When NF3 adsorbed on TiN(111) with a full monolayer of O at the next N lattice sites and 1/3 ML H bonded to the O (coverage 1.08 per nm², reacted: split into NF2 (on Ti) and F (on Ti), 1 F-N bond opened) is calculated with rev-vdW-DF2 (remark: not checked against measurements; an idealized termination; other products may be lower), the reactive adsorption energy from the gas (negative if exothermic) is -3.03 eV.
We ran PBEsol on r2SCAN+rVV10 geometries on a Pbcn HfO2 (110) slab in vacuum (4 cation layers) (indexed on a 4.9 × 5.7 × 5.2 Å cell, bare) (remark: not checked against measurements) and found that its surface energy (mean of both faces) is 1.47 J/m2, its energy relative to the bulk monoclinic (P21/c) phase is 582.0 meV per cation, its energy of the crystal that it was cut from relative to the bulk monoclinic (P21/c) phase is 133.1 meV per cation and its magnitude of the difference between its faces' vacuum levels is 0.00 eV.
When the loss of one O atom from adsorbed CHCCHCO to the Rh(111) surface, leaving CHCCHC* and O* is calculated with harmonic transition-state theory on RPBE//rev-vdW-DF2, the log10 of the forward rate constant in s⁻¹ (200 °C) is -5.5, the log10 of the forward rate constant in s⁻¹ (300 °C) is -2.3, the log10 of the forward rate constant in s⁻¹ (400 °C) is 0.0, the log10 of the backward rate constant in s⁻¹ (300 °C, per site at unit coverages) is -0.1 and the log10 of the reaction probability per collision from the gas (300 °C) is -0.1.
We ran DFT-r2SCAN on face-centered cubic Al(111) with one adsorbed S atom in each surface cell (111 Å² surface cell) (remark: not checked against measurements) and found that its fraction of reflected electrons that keep their in-plane wavevector is 0.72 and its fraction of electrons reflected into another band is 0.06.
When the CH3C(C)CH2* → CH3C(C)CH* + H* step on the Al-terminated γ-TiAl(110) slab is calculated with r2SCAN+rVV10//rev-vdW-DF2 (remark: the same calculation in rev-vdW-DF2 missed its lab check; the slab's lower magnetic state isn't used), the activation barrier from the adsorbed reactant is 0.69 eV.
We ran r2SCAN-D4//ωB97X-D3(BJ) on the abstraction InCl3(g) + SiH3(g) → InCl2(g) + SiH3Cl(g) (remark: the same calculation in ωB97M-V missed its lab check on activation energies) and found that its activation enthalpy at 298 K (from separated reactants, doublet path) is -38.0 kJ/mol.
When AlCl3 adsorbed on a free sheet of graphene (coverage 0.77 per nm², intact) is calculated with RPA@PBEsol//r2SCAN+rVV10 (remark: not checked against measurements; counts from the monomer, though the vapour can be largely dimers), the adsorption energy (negative if bound) is -0.44 eV.
We ran B2GP-PLYP-D3(BJ)//ωB97X-D3(BJ) on the ZrI + Cl⁺ + 2e⁻ channel in the electron ionization of gas-phase ZrClI (remark: not checked against measurements; a ground state's spin is unsure) and found that its thermochemical threshold energy at 0 K is 18.27 eV.
We ran DFT-HSE06 on an O vacancy with added 2 H near the interface of amorphous Al2O3 on amorphous In3GaZn2O8 (2.6 Å into the amorphous In3GaZn2O8 from interface 1) (remark: one site in one model; the defect moves or rebonds away from this site; a lower structure may be missing; the passivant doesn't stay bonded at the defect; an unsure charge correction; not checked against measurements) and found that its passivation reaction energy (negative if exothermic) exchanging atoms with H2 molecules (Fermi level at mid-gap of amorphous In3GaZn2O8) is -3.00 eV.
When Al(CH3)2Cl adsorbed on Al-terminated Al3Ta(110) is calculated with detailed balance with unit sticking on r2SCAN+rVV10//rev-vdW-DF2 (remark: the same calculation in rev-vdW-DF2 missed its lab check on binding energies), the log10 of the desorption rate constant in s⁻¹ (200 °C) is 0.7, the log10 of the desorption rate constant in s⁻¹ (300 °C) is 3.7 and the log10 of the desorption rate constant in s⁻¹ (400 °C) is 5.7.
When the CsCl-type NiAl(110) / Si-terminated fluorite NiSi2(111) junction (listed from the bottom up, matched at 12:11 surface cells, strained by up to 1.8%, each crystal's close-packed rows turned from the last one's by 6°) is calculated with DFT-r2SCAN (remark: an idealized interface), the net Bader charge per area of the lower NiAl is 2.5 e/nm² and the net Bader charge per area of the upper NiSi2 is -2.5 e/nm².
We ran DD-PBE0 on O-site vacancy in amorphous quaternary In–Ga–Zn–O, In:Ga:Zn = 10:1:1 (mean over sites) (remark: a learned potential made the glass; not checked against measurements) and found that its lowest single-hop barrier (charge +2, the vacancy moves) is 0.51 eV.
When the gas-phase dissociation ZnMe(NEtMe) → Zn(NEtMe) + CH3 is calculated with r2SCAN-D4//ωB97X-D3(BJ) (remark: not checked against measurements), the bond dissociation energy at 0 K is 3.05 eV.
We ran DFT-r2SCAN on an O atom (bonded to 1 In, 1 Ga and 1 Zn; 3.96 Å from the defect) at an O vacancy (charge 0; the missing O was bonded to 1 In, 1 Ga and 1 Zn; nearest metals Ga at 1.5 Å, Zn at 1.6 Å, In at 2.1 Å, In at 3.2 Å and In at 3.4 Å) in amorphous In-Ga-Zn oxide (In:Ga:Zn = 4:2:3) (remark: such values missed their lab check; a learned potential made the glass) and found that its quadrupole coupling C_Q of ¹⁷O is 5.55 MHz and its field-gradient asymmetry η is 0.55.
When a freestanding (011)-oriented Hf0.5Zr0.5O2 thin film 12 cation layers thick, cut from the ferroelectric orthorhombic Pca2_1 phase (polar axis c, Hf and Zr in alternate planes, with 1 × (OH⁻ added on the positive face and H⁺ added on the negative face) per 37 Å² cell) is calculated with r2SCAN+rVV10 (remark: not checked against measurements), the mean bond length in cation layer 7 (counted from the polarization's positive face) is 2.140 Å, the mean bond length in cation layer 8 (counted from the polarization's positive face) is 2.140 Å, the mean bond length in cation layer 9 (counted from the polarization's positive face) is 2.139 Å, the mean bond length in cation layer 10 (counted from the polarization's positive face) is 2.137 Å, the mean bond length in cation layer 11 (counted from the polarization's positive face) is 2.146 Å and the mean bond length in cation layer 12 (counted from the polarization's positive face) is 2.087 Å.
When antisite nitrogen on the aluminum sublattice in w-AlN (net spin 1 μB at charge -1 and 2 μB at charge -2) is calculated with DD-r2SCAN (remark: one vibration describes it poorly; such values missed their lab check), the Huang Rhys factor (charge -1, from the geometry of charge -2) is 17, the effective phonon energy (charge -1, along the -1/-2 configuration coordinate) is 71 meV, the effective phonon energy (charge -2, along the -1/-2 configuration coordinate) is 35 meV and the emission width at 0 K (hole capture at charge -2) is 0.44 eV.